According to DFT-r2SCAN, Al on Ga's site next to a vacancy of Zn in InGaZnO4 (P2/m) (Ga and Zn ordered in rows, charge -2) (remark: such values missed their lab check) has an initial-state O 1s binding-energy shift from the perfect crystal (one atom 1.1 Å from the defect's centre) of -1.81 eV, an initial-state O 1s binding-energy shift from the perfect crystal (mean over 2 atoms 2.5 Å from the defect's centre) of -0.80 eV, an initial-state O 1s binding-energy shift from the perfect crystal (one atom 2.6 Å from the defect's centre) of -1.37 eV, an initial-state O 1s binding-energy shift from the perfect crystal (one atom 2.7 Å from the defect's centre, the lower in value of 2 sorts there) of -1.43 eV, an initial-state O 1s binding-energy shift from the perfect crystal (one atom 2.7 Å from the defect's centre, the higher in value of 2 sorts there) of -0.76 eV and an initial-state O 1s binding-energy shift from the perfect crystal (one atom 3.1 Å from the defect's centre) of -1.17 eV. At the DFT-r2SCAN level, P on Si's site next to interstitial O in alpha-quartz SiO2 (P3221) (charge +1) (remark: such values missed their lab check) shows an initial-state O 1s binding-energy shift from the perfect crystal (one atom 0.8 Å from the defect's centre) of 3.91 eV, an initial-state O 1s binding-energy shift from the perfect crystal (one atom 1.8 Å from the defect's centre, the lower in value of 2 sorts there) of 2.57 eV, an initial-state O 1s binding-energy shift from the perfect crystal (one atom 1.8 Å from the defect's centre, the higher in value of 2 sorts there) of 2.96 eV, an initial-state O 1s binding-energy shift from the perfect crystal (one atom 1.9 Å from the defect's centre) of 2.60 eV, an initial-state O 1s binding-energy shift from the perfect crystal (one atom 2.0 Å from the defect's centre) of 2.59 eV and an initial-state O 1s binding-energy shift from the perfect crystal (mean over 2 atoms 3.3 Å from the defect's centre) of 0.99 eV. At the DFT-r2SCAN level, a Te(O) center in corundum (aluminium oxide) (in the q = 0 charge state) (remark: such values missed their lab check) shows an initial-state O 1s binding-energy shift from the perfect crystal (mean over 2 atoms 3.9 Å from the defect's centre) of 0.47 eV. At the DFT-r2SCAN level, Cd on Zr's site in monoclinic ZrO2 (P21/c) (charge 0) (remark: such values missed their lab check) shows an initial-state O 1s binding-energy shift from the perfect crystal (mean over 2 atoms 3.6 Å from the defect's centre) of -0.06 eV and an initial-state O 1s binding-energy shift from the perfect crystal (one atom 4.5 Å from the defect's centre) of 2.88 eV. At the DFT-r2SCAN level, the F(O)–Si(Hf) center in monoclinic hafnium dioxide (net charge -1, at the O lattice position having 4 Hf atoms 2.14 to 2.25 Å away) (remark: such values missed their lab check) shows an initial-state O 1s binding-energy shift from the perfect crystal (one atom 3.2 Å from the defect's centre) of -0.84 eV, an initial-state O 1s binding-energy shift from the perfect crystal (one atom 3.4 Å from the defect's centre) of -0.20 eV, an initial-state O 1s binding-energy shift from the perfect crystal (one atom 3.5 Å from the defect's centre) of -0.21 eV, an initial-state O 1s binding-energy shift from the perfect crystal (one atom 3.7 Å from the defect's centre) of -0.21 eV, an initial-state O 1s binding-energy shift from the perfect crystal (one atom 5.2 Å from the defect's centre) of -0.33 eV and an initial-state O 1s binding-energy shift from the perfect crystal (one atom 5.4 Å from the defect's centre) of -0.32 eV. At the DFT-r2SCAN level, Al on Hf's site next to a vacancy of O in HfZrO4 (Pc) (polar orthorhombic phase, Hf and Zr in alternate (001) planes, charge -1, on the O site with 2 Hf at 2.13 to 2.25 Å and 2 Zr at 2.13 to 2.26 Å) (remark: such values missed their lab check) shows an initial-state O 1s binding-energy shift from the perfect crystal (one atom 3.0 Å from the defect's centre) of -0.30 eV, an initial-state O 1s binding-energy shift from the perfect crystal (one atom 3.1 Å from the defect's centre) of -0.14 eV, an initial-state O 1s binding-energy shift from the perfect crystal (one atom 3.3 Å from the defect's centre) of -0.01 eV, an initial-state O 1s binding-energy shift from the perfect crystal (one atom 3.7 Å from the defect's centre) of -0.08 eV and an initial-state O 1s binding-energy shift from the perfect crystal (one atom 4.3 Å from the defect's centre) of -0.23 eV. At the DFT-r2SCAN level, an O(i) center in C-type yttrium(III) oxide (in the q = 0 charge state) (remark: such values missed their lab check) shows an initial-state O 1s binding-energy shift from the perfect crystal (one atom 0.0 Å from the defect's centre) of 2.44 eV, an initial-state O 1s binding-energy shift from the perfect crystal (one atom 1.5 Å from the defect's centre) of 2.42 eV, an initial-state O 1s binding-energy shift from the perfect crystal (one atom 2.7 Å from the defect's centre, the lower in value of 2 sorts there) of -0.17 eV, an initial-state O 1s binding-energy shift from the perfect crystal (one atom 2.7 Å from the defect's centre, the higher in value of 2 sorts there) of -0.07 eV, an initial-state O 1s binding-energy shift from the perfect crystal (one atom 2.8 Å from the defect's centre) of -0.02 eV and an initial-state O 1s binding-energy shift from the perfect crystal (one atom 2.9 Å from the defect's centre) of -0.10 eV. According to DFT-r2SCAN, a Va(Ge) center in alpha-quartz germanium oxide (in the q = 0 charge state) (remark: such values missed their lab check) has an initial-state O 1s binding-energy shift from the perfect crystal (one atom 1.1 Å from the defect's centre) of -0.11 eV, an initial-state O 1s binding-energy shift from the perfect crystal (one atom 1.5 Å from the defect's centre) of 3.15 eV, an initial-state O 1s binding-energy shift from the perfect crystal (one atom 1.9 Å from the defect's centre, the lower in value of 2 sorts there) of 1.16 eV, an initial-state O 1s binding-energy shift from the perfect crystal (one atom 1.9 Å from the defect's centre, the higher in value of 2 sorts there) of 1.60 eV, an initial-state Ge 2p binding-energy shift from the perfect crystal (one atom 2.2 Å from the defect's centre) of 0.35 eV and an initial-state Ge 2p binding-energy shift from the perfect crystal (one atom 2.5 Å from the defect's centre) of 0.25 eV. According to DFT-r2SCAN, Si on In's site next to interstitial O in bixbyite In2O3 (Ia-3) (charge +1, on the In site with 6 O at 2.13 to 2.23 Å) (remark: such values missed their lab check) has an initial-state O 1s binding-energy shift from the perfect crystal (one atom 2.5 Å from the defect's centre, the higher in value of 2 sorts there) of 0.67 eV, an initial-state O 1s binding-energy shift from the perfect crystal (one atom 3.4 Å from the defect's centre) of 0.33 eV, an initial-state O 1s binding-energy shift from the perfect crystal (one atom 3.8 Å from the defect's centre) of 0.27 eV and an initial-state O 1s binding-energy shift from the perfect crystal (one atom 3.9 Å from the defect's centre) of 0.29 eV. According to DFT-r2SCAN, Mg on Ga's site next to interstitial Ga in β-Ga2O3 (C2/m) (charge +2, on the Ga site with 4 O at 1.84 to 1.87 Å and the Ga site with 6 O at 1.94 to 2.07 Å) (remark: such values missed their lab check) has an initial-state O 1s binding-energy shift from the perfect crystal (one atom 0.9 Å from the defect's centre) of 1.36 eV, an initial-state O 1s binding-energy shift from the perfect crystal (one atom 2.4 Å from the defect's centre, the lower in value of 2 sorts there) of 0.96 eV, an initial-state O 1s binding-energy shift from the perfect crystal (mean over 2 atoms 2.4 Å from the defect's centre, the higher in value of 2 sorts there) of 1.40 eV, an initial-state O 1s binding-energy shift from the perfect crystal (mean over 2 atoms 2.7 Å from the defect's centre) of 0.54 eV, an initial-state O 1s binding-energy shift from the perfect crystal (mean over 2 atoms 3.2 Å from the defect's centre) of 0.54 eV and an initial-state O 1s binding-energy shift from the perfect crystal (mean over 2 atoms 3.3 Å from the defect's centre) of 1.19 eV. At the DFT-r2SCAN level, F on O's site in HfSiO4 (I41/amd) (charge +1) (remark: such values missed their lab check) shows an initial-state O 1s binding-energy shift from the perfect crystal (one atom 2.4 Å from the defect's centre) of 0.75 eV, an initial-state O 1s binding-energy shift from the perfect crystal (one atom 2.5 Å from the defect's centre) of 0.44 eV, an initial-state O 1s binding-energy shift from the perfect crystal (mean over 2 atoms 2.7 Å from the defect's centre, the lower in value of 2 sorts there) of 0.37 eV, an initial-state O 1s binding-energy shift from the perfect crystal (mean over 2 atoms 2.7 Å from the defect's centre, the higher in value of 2 sorts there) of 0.57 eV, an initial-state O 1s binding-energy shift from the perfect crystal (mean over 2 atoms 2.9 Å from the defect's centre) of 0.38 eV and an initial-state O 1s binding-energy shift from the perfect crystal (mean over 2 atoms 3.1 Å from the defect's centre) of 0.33 eV. At the DFT-r2SCAN level, a Va(Ti) center in rutile (titania) (in the q = -4 charge state) (remark: such values missed their lab check) shows an initial-state O 1s binding-energy shift from the perfect crystal (mean over 4 atoms 2.1 Å from the defect's centre, the lower in value of 2 sorts there) of -0.36 eV and an initial-state O 1s binding-energy shift from the perfect crystal (mean over 2 atoms 2.1 Å from the defect's centre, the higher in value of 2 sorts there) of -0.08 eV. At the DFT-r2SCAN level, the Cu(Zn)–Zn(i) center in zinc(II) oxide (in the q = +1 charge state) (remark: such values missed their lab check) shows an initial-state O 1s binding-energy shift from the perfect crystal (one atom 1.8 Å from the defect's centre) of 1.10 eV, an initial-state O 1s binding-energy shift from the perfect crystal (mean over 2 atoms 2.3 Å from the defect's centre) of 0.55 eV, an initial-state O 1s binding-energy shift from the perfect crystal (one atom 2.5 Å from the defect's centre) of 0.53 eV, an initial-state O 1s binding-energy shift from the perfect crystal (one atom 3.1 Å from the defect's centre) of 0.87 eV and an initial-state O 1s binding-energy shift from the perfect crystal (mean over 2 atoms 3.7 Å from the defect's centre) of 0.47 eV. At the DFT-r2SCAN level, Ta on Sn's site in rutile SnO2 (P42/mnm) (charge +1) (remark: such values missed their lab check) shows an initial-state O 1s binding-energy shift from the perfect crystal (mean over 2 atoms 2.0 Å from the defect's centre, the lower in value of 2 sorts there) of 0.59 eV, an initial-state O 1s binding-energy shift from the perfect crystal (mean over 4 atoms 2.0 Å from the defect's centre, the higher in value of 2 sorts there) of 0.66 eV and an initial-state O 1s binding-energy shift from the perfect crystal (mean over 4 atoms 3.6 Å from the defect's centre) of 0.30 eV. According to DFT-r2SCAN, an O(i) center in magnesia (in the q = -2 charge state) (remark: such values missed their lab check) has an initial-state O 1s binding-energy shift from the perfect crystal (one atom 0.0 Å from the defect's centre) of -4.78 eV, an initial-state O 1s binding-energy shift from the perfect crystal (mean over 4 atoms 2.3 Å from the defect's centre) of -2.71 eV and an initial-state O 1s binding-energy shift from the perfect crystal (mean over 7 atoms 3.5 Å from the defect's centre) of -0.72 eV.